Computed values

crystal  system  method  remark  result
otherwise clean Si(001)-(2×1) surface  band of the Ge-H stretch of GeH bonded to three Si (one mode per cell) at the reacting site before the step Cl* + H* → HCl(g) (at neighbouring atoms of two dimers in one row (Si-Cl and Ge-H)), cell covering 2.4 square nanometres  rev-vdW-DF2  -  harmonic wavenumber 2002 cm-1
amorphous SiO2 surface with 4.1 OH groups per nm²  band of the umbrella of CH3 bonded to Si (3 modes per cell) at the reacting site after the step O-H* + SiMe3Cl → O-SiMe3* + HCl, cell covering 1.5 square nanometres  r2SCAN+rVV10  such values missed their lab check in r2SCAN+rVV10; one small patch, and a learned potential made the glass; the product may have lower forms  harmonic wavenumber (intensity-weighted mean) 1267 cm-1; harmonic wavenumber with D in place of H 1008 cm-1